Computed values

We ran HSE06 on the MgB (11-20) surface in R-3m (film 6.2 angstroms in thickness) and found that its work function is 4.12 eV.
When a (010) film of SrAg2In5 (about 12 Å thick (on the ordered crystal's own axes), with Tl for the outermost In) is calculated with r²SCAN, the work function is 3.76 eV.
We ran PBEsol on the AlFe₃Ge (10-11) surface in R-3m (film 4.2 angstroms in thickness) and found that its work function is 4.47 eV.
When the RhBa₂ (0 0 1) surface in P4₂/mnm (film 11.4 angstroms in thickness) is calculated with HSE06, the work function is 2.30 eV.
We ran r2SCAN+rVV10 on the Sn₂Pb₃SeTe₄ (1 0 0) surface in Imm2 (film 6.7 angstroms in thickness) and found that its work function is 4.23 eV.
When the SnPdMgLi (1 1 0) surface in F-43m (film 6.8 angstroms in thickness) is calculated with r2SCAN+rVV10, the work function is 3.98 eV.
When the Pt₃IrSb₈ (0001) surface in R-3 (film 11.2 angstroms in thickness) is calculated with r2SCAN+rVV10+SOC, the work function is 4.64 eV.
When the ordered MgZr₀.₅Ti₀.₅ (1 1 0) surface in P4mm (film 10.5 angstroms in thickness) is calculated with r²SCAN, the work function is 3.52 eV.
When the Mn₅V₄Nb (1 0 1) surface in P4/mmm (film 11.3 angstroms in thickness) is calculated with PBEsol, the work function is 4.04 eV.
When the TlHg (1 1 0) surface in Pm-3m (film 5.3 angstroms in thickness) is calculated with HSE03+SOC, the work function is 3.94 eV.
When the ZnLaSi (1 1 0) surface in I4₁md (film 4.5 angstroms in thickness) is calculated with HISS, the work function is 3.12 eV.
We ran r²SCAN on the PdLa₂As (1 1 0) surface in Cmcm (film 8.1 angstroms in thickness) and found that its work function is 2.32 eV.
When the Al₂RhIr (1 1 0) surface in Fm-3m (film 10.5 angstroms in thickness) is calculated with HSE06, the work function is 5.03 eV.
When the FeLaSi₂ (11-20) surface in R-3m (film 7.8 angstroms in thickness) is calculated with PBEsol (remark: doubtful), the work function is 3.68 eV.
When the (110) surface of Mg5Pd4Sn in P4/mmm (8.8 Å film) is calculated with HSE06, the work function is 3.97 eV.
When the AlRhIrMg (1 1 0) surface in F-43m (film 4.3 angstroms in thickness) is calculated with PBEsol, the work function is 4.47 eV.
We ran HSE06 on the In₄Ag (1 1 0) surface in I4/m (film 19.5 angstroms in thickness) (remark: doubtful: the cells may differ in a second way, such as a distortion that only some of them made, so their differences needn't come from the stated change) and found that its work function is 3.93 eV.
We ran BEEF-vdW on the Sn₂In₃Ca₃ (1 1 0) surface in Cmcm (film 8.7 angstroms in thickness) and found that its work function is 4.03 eV.
We ran HSE06 on the Nb₅Te₄ (1 0 1) surface in I4/m (film 3.4 angstroms in thickness) and found that its work function is 4.43 eV.
When the Pd₅Fe₄ (1 1 0) surface in I4/mmm (film 11.3 angstroms in thickness) is calculated with PBEsol, the work function is 4.68 eV.
We ran rMS-RPBEl on a (001) film of Bi₂SnBa (ca. 9 Å thick, in the ordered crystal's own setting, outermost Bi sites occupied by P) (remark: doubtful: the cells may differ in a second way, such as a distortion that only some of them made, so their differences needn't come from the stated change) and found that its work function is 3.47 eV.
We ran r²SCAN on the V₃B₂ (1 0 0) surface in P4/mbm (film 11.4 angstroms in thickness) and found that its work function is 4.09 eV.
We ran PBEsol on the NiV (1 1 0) surface in P4/mmm (film 10.6 angstroms in thickness) and found that its work function is 4.42 eV.
We ran HSE06 on the Cr₇V (1 0 0) surface in I4/mmm (film 10.0 angstroms in thickness) and found that its work function is 4.83 eV.
When the Ru₅Mo₃ (11-20) surface in P-6m2 (film 4.1 angstroms in thickness) is calculated with HSE06, the work function is 3.97 eV.
When the Ni₅Ti₃ (1 1 0) surface in P4/mmm (film 10.8 angstroms in thickness) is calculated with r²SCAN, the work function is 4.32 eV.
When the GaPt₃Fe (0 1 0) surface in C2/c (film 14.5 angstroms in thickness) is calculated with HSE06, the work function is 5.10 eV.
When the Pd₂ZrSr (1 1 0) surface in P4/mmm (film 4.8 angstroms in thickness) is calculated with r²SCAN, the work function is 2.85 eV.
We ran PBEsol on a (11-20)-oriented surface of Sc₂C (discandium carbide) in P-3m1 (film 8.2 angstroms in thickness) and found that its work function is 3.08 eV.
We ran LDA on the SnRh₈ (1 0 0) surface in I4/mmm (film 8.1 angstroms in thickness) and found that its work function is 4.82 eV.
When a (001) film of Ir₆TiMg₅ (slab thickness ca. 13 Å, Miller indices {110} in the underlying cubic lattice, Zn substitution at the outermost Mg positions) is calculated with SOGGA, the work function is 4.41 eV.
When the SnGaAg₂Sr (0 1 0) surface in Imm2 (film 6.7 angstroms in thickness) is calculated with r²SCAN, the work function is 3.79 eV.